According to r²SCAN on HSE06 geometries, Cl_{O} in monoclinic zirconium(IV) oxide (P2_1/c) (charge 0, spin 1/2, on the O site with 3 Zr at a mean 2.09 Å, about C1 symmetry, nucleus: Zr with 7 O at 2.06 to 2.30 Å, 5.58 Å from the atom with the most spin) (remark: hardly checked against measurements for such a metal; much of the isotropic part may be the PAW potential's error; the isotropic part is numerically unsure by about 3 MHz; the orbital term is left out, and may be large; the isotropic part lacks core polarization; in a test radical the isotropic part was over 25% off the all-electron value) has an a_iso(⁹¹Zr) of -4.62 MHz.

At the PBEsol on HSE06 geometries level, a nearest-neighbor V_{O}–V_{O} pair in ordered Hf0.5Zr0.5O2 (Pc) (polar orthorhombic phase, Hf and Zr in alternate (001) planes, charge -1, spin 1/2, on the O site with 2 Hf and 2 Zr at a mean 2.19 Å and the O site with 2 Hf and 2 Zr at a mean 2.19 Å, about C1 symmetry, nucleus: Zr with 5 O at 2.12 to 2.28 Å, with the most spin) (remark: hardly checked against measurements for such a metal; this charge is never the stable one; much of the isotropic part may be the PAW potential's error; the isotropic part is numerically unsure by about 3 MHz; the orbital term is left out, and may be large; the isotropic part lacks core polarization) shows an a_iso(⁹¹Zr) of 24.2 MHz.

According to r²SCAN on HSE06 geometries, V_{Si} in zirconium(IV) silicate (ZrSiO4) (I4_1/amd) (charge -1, spin 1/2, about C1 symmetry, nucleus: Zr with 8 O at 2.10 to 2.28 Å, 3.1 Å from the atom with the most spin) (remark: the state is in doubt; the isotropic part is numerically unsure by about 3 MHz; the isotropic part lacks core polarization; in a test radical the isotropic part was over 25% off the all-electron value) has an a_iso(⁹¹Zr) of 3.83 MHz.

At the HSE level, Zr on Si's site next to a vacancy of O in α-quartz SiO2 (P3221) (charge +1, spin 1/2, about C1 symmetry, nucleus: Zr with 3 O at 1.89 Å, part of the defect, 3.03 Å from the atom with the most spin) (remark: this charge is never the stable one; the isotropic part is numerically unsure by about 3 MHz; the isotropic part lacks core polarization) shows an a_iso(⁹¹Zr) of -262 MHz.

At the DD-PBE0 on HSE06 geometries level, Zr_{Al} in alpha-aluminum(III) oxide (R-3c) (charge 0, spin 1/2, about C1 symmetry, nucleus: Zr with 6 O at 1.99 to 2.19 Å, part of the defect and with the most spin) (remark: hardly checked against measurements for such a metal; much of the isotropic part may be the PAW potential's error; the isotropic part is numerically unsure by about 3 MHz; the orbital term is left out, and may be large; the isotropic part lacks core polarization) shows an a_iso(⁹¹Zr) of 169 MHz.